formula  symmetry  case  functional  remark  result
elemental silicon (Si)  Fd-3m  interstitial O at the perfect 60° dislocation, Burgers vector 1/2⟨110⟩, line along ⟨110⟩, glide plane (111), core structure: glide set, with a 5/7 ring and its core atoms paired along the line, one defect per 15.4 Å of line  dielectric-dependent r2SCAN hybrid on r2SCAN geometries  the same calculation in r2SCAN missed its lab check  defect–dislocation binding energy for q = 0, positive for attraction 1.47 eV
wolfram (W)  Im-3m  Sn on W's site at the 1/2⟨111⟩ screw dislocation, 1/2⟨111⟩ dislocation, line along ⟨111⟩, one defect every 8.2 Å along the dislocation  RPBE on PBEsol geometries  the same calculation in r2SCAN missed its lab check  binding energy to the dislocation (positive = attractive) 0.80 eV
carborundum (SiC)  P63mc  interstitial Al at the Si core of the basal 90° Shockley partial, 4H polytype, Burgers vector 1/3⟨1-100⟩, line along ⟨11-20⟩, glide plane (0001), core structure: glide set, with the double-period reconstruction, one defect per 12.3 Å of line  HSE06 on r2SCAN geometries  the same calculation in r2SCAN missed its lab check in Si  segregation energy from the bulk (charge state +3) to the dislocation core (charge state +1), Fermi level at mid-gap, sign chosen so that positive means attraction 1.77 eV; defect–dislocation binding energy for q = +3, positive for attraction 0.98 eV; defect–dislocation binding energy for q = +1, positive for attraction 2.98 eV; defect–dislocation binding energy for q = 0, positive for attraction 3.90 eV
molybdenum (Mo)  Im-3m  Si on Mo's site at the 1/2⟨111⟩ 71° mixed dislocation, b = 1/2⟨111⟩, line direction ⟨111⟩, slip plane (110), defect spacing of 8.1 Å along the line  RPBE on PBEsol geometries  the same calculation in r2SCAN missed its lab check in other metals  binding energy to the dislocation (positive = attractive) 1.03 eV
Rh  Fm-3m  Cu on Rh's site at the 1/2⟨110⟩ 60° dislocation, Burgers vector 1/2⟨110⟩, line along ⟨110⟩, glide plane (111), one defect per 8.0 Å of line  DFT (PBEsol)  the same calculation in r2SCAN missed its lab check in other metals  binding energy to the dislocation (positive = attractive) 0.39 eV
copper (Cu)  Fm-3m  interstitial C at the 1/2⟨110⟩ edge dislocation, b = 1/2⟨110⟩, line direction ⟨112⟩, slip plane (111), defect spacing of 8.7 Å along the line  r2SCAN on PBEsol geometries  this method missed its lab check  binding energy to the dislocation (positive = attractive) 0.41 eV
gallium monoarsenide (GaAs)  F-43m  Ga vacancy at the As core of the 30° Shockley partial, Burgers vector 1/6⟨112⟩, line along ⟨110⟩, glide plane (111), core structure: glide set, with its core atoms paired along the line, one defect per 16.0 Å of line  HSE06 on r2SCAN geometries  the same calculation in r2SCAN missed its lab check in Si; includes the potential of a charged line, which depends on the cell  defect–dislocation binding energy at EF = EV + 0.12 eV, positive for attraction 1.06 eV; defect–dislocation binding energy at EF = EV + 0.93 eV, positive for attraction 1.11 eV
germanium (Ge)  Fd-3m  Ga on Ge's site at the 30° Shockley partial, Burgers vector 1/6⟨112⟩, line along ⟨110⟩, glide plane (111), core structure: glide set, with its core atoms paired along the line, one defect per 16.1 Å of line  r2SCAN meta-GGA  this method missed its lab check in Si  defect–dislocation binding energy at EF = EV + 0.09 eV, positive for attraction 0.16 eV; defect–dislocation binding energy at EF = EV + 0.23 eV, positive for attraction 0.16 eV
iridium (Ir)  Fm-3m  Fe on Ir's site at the 1/2⟨110⟩ 60° dislocation, b = 1/2⟨110⟩, line direction ⟨110⟩, slip plane (111), defect spacing of 8.1 Å along the line  RPBE on PBEsol geometries  the same calculation in r2SCAN missed its lab check in other metals  binding energy to the dislocation (positive = attractive) 0.37 eV